Calculated properties

wurtzite mercury sulfide, neutral mercury on the sulfur site (Hg(S)), supercell size: 36 atoms, chemical potential limit: S-rich by PBEsol (remark: doubtful) -> energy of formation 2.33 eV